First-principles data

Compound	Case	Method	Remark	Result
N-doped 180° (010) domain wall (N on the O site) in the polar orthorhombic Pca2_1 phase of Hf<sub>0.5</sub>Zr<sub>0.5</sub>O<sub>2</sub>	with the tetragonal pattern kept and the polar layers in register, cations ordered in planes that alternate along c, at -2% biaxial strain across the polar axis, charge -1, defect at (0.25, 0.75, 0.25) of the non-polar parent's cell, 3-fold O site, one defect per 53 Å² of wall, wall moving with oxygen staying in its cation tetrahedron	r2SCAN+rVV10	not checked against measurements	pristine-wall migration barrier for the same area of wall 0.116 eV
initially bare Si(100), with buckled dimers (p(2×2)), after adsorbing 3.4 Br per nm²	removal of one surface atom as SiBr(g), 1.18 nm² cell	rev-vdW-DF2//r2SCAN+rVV10	not checked against measurements; an upper bound	minimum removal energy over the sites sampled, any ligands coming from the surface 5.58 eV
α-quartz silicon dioxide	aluminum-for-silicon substitution next to an oxygen vacancy, q = -1	r2SCAN meta-GGA	such values missed their lab check	O 1s initial-state CLS (binding-energy scale, perfect-crystal reference) of one atom at a distance of 3.4 Å from the defect centre -0.80 eV; O 1s initial-state CLS (binding-energy scale, perfect-crystal reference) of one atom at a distance of 3.7 Å from the defect centre -0.62 eV; initial-state O 1s ΔBE referenced to the defect-free host (1 atom, distance to defect center 3.8 Å, algebraic minimum over 2 nonequivalent sites at that distance) -0.90 eV; initial-state O 1s core-level shift (CLS, binding-energy scale) from pristine bulk for one atom in the shell 3.8 Å from the defect center, higher in value of the shell's 2 site classes -0.59 eV
cleavage of fluorine from surface-bound MoF<sub>6</sub>, with MoF<sub>5</sub> and F both staying adsorbed, on Mo<sub>3</sub>Si(110) terminated by silicon	-	optB88-vdW//rev-vdW-DF2	this method puts whole depositions too far uphill	reaction energy for separately adsorbed reactants and products -1.13 eV
P42/nmc-phase ZrO<sub>2</sub> whose cation sites are 6.25% Al and whose O sites are 1.56% vacant, the vacancies compensating the dopant	epitaxial constraint: polar phase (111), biaxial strain +2%, orientation of lowest energy for this phase, 1 SQS, Zr<sub>30</sub>Al<sub>2</sub>O<sub>63</sub>	DFT-LDA	not checked against measurements; the tetragonal cell is distorted, and is tetragonal only on average	mean high-frequency relative permittivity 5.37
regular Si-Si bond with added NH near the interface of SiO2 on Si(001) (model 2)	at a depth of 1.9 Å in the Si from interface 1	HSE06 hybrid DFT	one site in one model; a lower structure may be missing; not checked against measurements	binding energy with respect to a gas-phase NH radical, positive when bound, with charge q = 0 before and after 5.26 eV; binding energy (positive if bound) relative to a free NH radical (Fermi level at the VBM of Si) 5.26 eV; binding energy (positive if bound) relative to a free NH radical (Fermi level at mid-gap of Si) 5.26 eV; binding energy (positive if bound) relative to a free NH radical (Fermi level at the CBM of Si) 5.26 eV
H<sub>3</sub>O⁺-assisted hydrolysis of Sc(OH)F(H<sub>2</sub>O)–OSc(OH)<sub>2</sub>(H<sub>2</sub>O) (a cluster mimicking Sc<sub>2</sub>O<sub>3</sub>) at the Sc–O bond in water	extra explicit H2O: 3, etchant: 1 mol/L, reaction type: hydrolysis	ωB97M-V/SMD//B3LYP-D4	this method missed its lab check; includes the metal's uptake of water; the metal may hold too few waters; forms with a further bridge, which can be much lower, were left out	reactant-complex free energy at 25 °C, referenced to the free reactants -114.9 kJ/mol; free energy change from the separate reactants to the Sc-O bond-breaking transition state at 25 °C -54.6 kJ/mol; ΔG(separated reactants → product complex) at 25 °C -64.1 kJ/mol
gaseous i-C3F7I	name: heptafluoro-2-iodopropane	ωB97X-D3(BJ)	-	shortest distance between bonded carbon and fluorine atoms 1.335 Å; longest C-F bond 1.359 Å; carbon–carbon bond length 1.552 Å; bond length r(C-I) 2.125 Å